Within MACE-MPA-0 (machine-learned potential), Mn6B2Si (Immm) is found to have a GH of 119.2 GPa, a modulus of elasticity (Hill average) of 292.8 GPa, a ν_VRH of 0.228, a speed of sound (longitudinal, polycrystalline) of 6.882 km/s, a polycrystalline shear wave velocity of 4.083 km/s and a Debye characteristic temperature from elastic data of 629.2 K.
Within PET-OMAD-S+D3(BJ) (machine-learned potential), C4HAs5 (P21/c) (remark: without LO-TO splitting) is found to have a highest-frequency Γ mode without LO–TO splitting of 2966 cm^-1.
Within LDA, ZrNiSi (zirconium nickel silicide) (P-62m) is found to have a density of electronic states g(E) within roughly 0.2 eV on either side of the Fermi level of 0.551 states/eV per atom.
NiSi (Pmmn) (+3.6% shear strain between [010] and [100]) was studied in PBEsol, where its density of electronic states g(E) within roughly 0.2 eV on either side of the Fermi level equals 0.284 states/eV per atom, its Fermi velocity averaged over the Fermi surface equals 5.757 10⁵ m/s, its strain energy equals 5.968 meV atom⁻¹ and its σ_shear equals 4.668 GPa.
Within r²SCAN, PdS5 (palladium sulfide) (C2/m) (remark: doubtful: it relaxed to a cell whose proportions differ from the given one's by over 8%) is found to have a volume per atom of 21 Å^3/atom.
Zr4Si4Te2SeS (Aem2) was studied in MACE-MPA-0 (machine-learned potential) (remark: doubtful: it relaxed to a cell whose proportions differ from the given one's by over 8%), where its GH equals 46.21 GPa, its modulus of elasticity (Hill average) equals 113.6 GPa, its maximum zone-centre vibrational frequency of the computational cell equals 292.2 cm^-1, its energy relative to the I4mm ordering equals -0.958 meV atom⁻¹, its ν_VRH equals 0.230 and its speed of sound (longitudinal, polycrystalline) equals 4.856 km/s.
Within OFR2, Mg2SnHg2Te5 (R3m) is found to have a density of electronic states g(E) within roughly 0.2 eV on either side of the Fermi level of 0.199 states/eV per atom.
TiSn3S7Te (P3m1) (+2.4% uniaxial strain along [11-20]) was studied in r²SCAN+rVV10, where its average transverse strain equals -0.675 %.
Within HSE06, chalcostibite CuSbS2 (Pnma) is found to have a largest S–ligand distance in the first coordination shell of 2.427 Å.
Within r²SCAN, the Mn-Cu-In compound Mn6Cu2In (Immm) (remark: not the ground state; doubtful) is found to have a crystallographic density Dx of 8.930 g/cm^3, a nearest-neighbor distance averaged over all atoms of 2.338 Å, an a of 3.459 Å, a b-axis lattice constant of 7.722 Å, a c-axis length of 7.957 Å and a mean Mn-site bond distance (CN = 12) of 2.558 Å.
MgIn2P2 (magnesium indium phosphide) (P63/mmc) was studied in AM05, where its volume per atom equals 23 Å^3/atom.
Fe9Al2Ga (C2/m) (C2/m order) was studied in PBEsol, where its crystallographic density Dx equals 7.633 g/cm^3, its nearest-neighbor distance averaged over all atoms equals 2.447 Å, its a equals 6.932 Å, its b-axis lattice constant equals 12.02 Å, its c-axis length equals 6.933 Å and its conventional-cell β equals 109.4 deg.